Q: What does PET-OMat-S (machine-learned potential) give for As substituting for S in MgCu2SiS2Se2 (C2) (1 in 8)?
A: The substitution energy is 1.62 eV.

Task: estimate the SOGGA result for Ir<sub>16</sub>NiPt (C2/m, monoclinic).
Answer: density of states within about 0.4 eV of the Fermi level 1.052 states/eV per atom

Q: What does r²SCAN give for ScTiIr (Pnma)?
A: The volume is 18.1 Å³/atom.

Task: estimate the r²SCAN result for Rh substituting for Ge in MnGaGe (P4/nmm) (1 in 8).
Answer: density of states within about 0.4 eV of the Fermi level 0.448 states/eV per atom, spin polarisation near the Fermi level -19.73 %, net spin moment of the cell 26.24 μB and largest spin moment on one atom 3.486 μB

Task: estimate the HSE06 result for a neutral interstitial N atom (N<sub>i</sub>) in Ta<sub>5</sub>V<sub>5</sub>Si<sub>6</sub> (Amm2, orthorhombic) (32-site supercell).
Answer: density of states within about 0.4 eV of the Fermi level 0.429 states/eV per atom

Q: What does HSE06 give for a (110)-oriented Zr<sub>3</sub>Fe surface (P4/mmm, tetragonal) (4.5 Å thin film) (remark: doubtful)?
A: The largest spin moment on one atom is 2.404 μB.

Q: What does PBEsol give for a Si dopant on an O site (SiO) (next to 1 Sn) in Ruddlesden-Popper dibarium stannate (I4/mmm, tetragonal) (1 in every 20 substituted)?
A: The substitution energy is 7.80 eV.

Q: What does r²SCAN give for AlGe13C2 (P1) (far pair)?
A: The density of states within about 0.4 eV of the Fermi level is 0.139 states/eV per atom and the interaction energy of the pair (negative for attraction) is 0.041 eV.

Q: What does r²SCAN+rVV10 give for a (100)-oriented La<sub>3</sub>Fe<sub>2</sub>B<sub>2</sub>N<sub>3</sub> surface (I4/mmm, tetragonal) (5.5 Å thin film)?
A: The density of states within about 0.2 eV of the Fermi level is 0.356 states/eV per atom, the spin polarisation near the Fermi level is 5.60 % and the largest spin moment on one atom is 2.763 μB.

Q: What does HSE03 give for the (010) surface of Ba3Zn2P4 (C2/m) (8.6 Å film)?
A: The calculated smallest direct gap is 0.595 eV.

Q: What does r²SCAN give for a Pb dopant on a Ca site (PbCa) in SrCaAuN (P2<sub>1</sub>/m, monoclinic) (1 in every 8 substituted) (remark: doubtful: the moment doesn't fit the electron count, so bands are partly filled on this k-mesh)?
A: The net spin moment of the cell is 0.916 μB and the largest spin moment on one atom is 0.329 μB.

Task: estimate the HSE06 result for the neutral O vacancy (VO) (site 4 of 4) in Hf<sub>2</sub>TaNbO<sub>8</sub> (Cmm2, orthorhombic) (24-site supercell) (remark: doubtful: the average over energy may be far from the value at the Fermi level itself, and can even change the other way).
Answer: density of states within about 0.4 eV of the Fermi level 0.162 states/eV per atom

Task: estimate the HSE06 result for In<sub>2</sub>Al<sub>3</sub>PAs<sub>4</sub> (Cm, monoclinic).
Answer: calculated band gap 1.80 eV

Q: What does LDA give for a N dopant on an O site (NO) (site 1 of 2) in Ba<sub>2</sub>SrO<sub>3</sub> (Fddd, orthorhombic) (1 in every 12 substituted)?
A: The net spin moment of the cell is 1.002 μB.

Q: What does PBEsol+U give for a (10-11)-oriented surface of SrTiO<sub>3</sub> (strontium titanium trioxide) (R-3, rhombohedral) (4.4 Å thin film) (remark: doubtful: it includes the strain energy of another functional's geometry)?
A: The surface energy is 0.88 J/m2.

Task: estimate the HSE06 result for a (0001)-oriented Co<sub>4</sub>Ni<sub>3</sub> surface (P6<sub>3</sub>/m, hexagonal) (9.9 Å thin film).
Answer: net magnetic moment 1.51 μB/atom

Q: What does HSE06 give for ScCu<sub>2</sub>O<sub>4</sub> (C2/c, monoclinic)?
A: The density of states within about 0.4 eV of the Fermi level is 0.000 states/eV per atom and the largest spin moment on one atom is 0.703 μB.

Q: What does PBEsol give for a neutral C interstitial in Ti2PtCu (P4/mmm) (32-atom cell, from the pure elements)?
A: The formation energy is -0.20 eV.

Task: estimate the PBEsol+DMFT result for a Sn dopant on a Fe site (SnFe) in Co<sub>2</sub>FeSi (Fm-3m, cubic) (12.5% Sn doping).
Answer: largest lasting moment of a d shell in the paramagnet 2.486 μB and largest instantaneous moment of a d shell 2.697 μB

Q: What does HSE06 give for the (001) surface of ZrCoGe (Pnma) (10.7 Å film)?
A: The work function is 3.37 eV.

Q: What does MS0 give for a (11-20)-oriented GaBP<sub>2</sub> surface (P3m1, trigonal) (5.2 Å thin film)?
A: The electron affinity is 5.10 eV.

Q: What does LDA give for the neutral Ga self-interstitial (Ga<sub>i</sub>) in TiMnGaC (P6<sub>3</sub>mc, hexagonal) (32-site supercell) (remark: doubtful)?
A: The net spin moment of the cell is 8.484 μB.

Q: What does LDA give for Ga substituting for B in AlB2-type ScB2 (P6/mmm) (1 in 16) (remark: doubtful: it includes the strain energy of another functional's geometry)?
A: The substitution energy is 2.31 eV.

Task: estimate the LDA result for a sheet of plumboselite (Pb3SeO5) (Cmc21) (2 layers).
Answer: electron affinity 2.79 eV